First-principles data

Task: estimate the DFT (PBEsol) result for a (010)-oriented surface of Nb2AsP (space group Pc) (14.3 Å film).
Answer: mean NN distance 2.510 Å, extent of the slab's atomic coordinates along the surface normal 13.48 Å and shortest interatomic distance 2.384 Å

Task: estimate the PBE+D3(BJ) result for a freestanding sheet of NbScSe4 (space group P2/m) (2 layers).
Answer: mean NN distance 2.594 Å, geometric thickness (center to center of the outermost atoms) 9.185 Å and avg. interlayer spacing 5.978 Å

Q: What does HSE06@PBE give for a sheet of WMoS2Te2 (space group Cm) (1 layer)?
A: The calculated minimum direct band gap is 1.574 eV.

Task: estimate the DFT (PBE) result for ZnMgO2 (space group P3m1) (under -1% of biaxial strain in the (0001) plane).
Answer: a 3.267 Å and lattice parameter c 5.260 Å

Task: estimate the PW91 result for a (10-10)-oriented surface of GaIn5P6 (space group P31m) (18.7 Å film) (remark: doubtful: it includes the strain energy of another functional's geometry).
Answer: specific surface energy 0.5 J m⁻²

Q: What does rSCAN give for Fe2Li2PAs (space group P4mm)?
A: The electronic DOS in a window of about ±0.4 eV centered on the Fermi energy is 0.511 states/eV per atom.

Task: estimate the HSE06@PBE result for a (110)-oriented surface of KCsO (space group F-43m) (4.7 Å film).
Answer: IP 3.4 eV

Task: estimate the DFT (PBEsol) result for a (100)-oriented surface of CaN2 (space group I4/mmm) (8.9 Å film).
Answer: mean NN distance 1.614 Å, extent of the slab's atomic coordinates along the surface normal 7.290 Å and shortest interatomic distance 1.205 Å

Task: estimate the PBE+D3(BJ) result for TlLuAsCl (space group R3m).
Answer: harmonic mean of the directional hole effective masses 0.834 mₑ, G_VRH 13.49 GPa, Young's modulus (Voigt–Reuss–Hill average) 33.99 GPa, second-order elastic constant C11 67.52 GPa and second-order elastic constant C12 16.32 GPa

Q: What does r2SCAN meta-GGA give for Mg2ZnCd5O8 (space group Cm)?
A: The crystallographic density D_x is 5.734 g/cc, the mean NN distance is 2.039 Å, the a is 12.16 Å, the b-axis lattice constant is 6.937 Å, the lattice parameter c is 5.522 Å and the cell angle beta (conventional cell) is 90.39 degrees.

Q: What does EAM (force field) give for a (001)-oriented surface of Au4Pd (space group C2/m) (6.0 Å film)?
A: The specific surface energy is 1.2 J m⁻².

Q: What does DFT-LDA give for a (100)-oriented surface of ZrS2 (space group Pca2_1) (9.6 Å film)?
A: The electron affinity is 3.4 eV.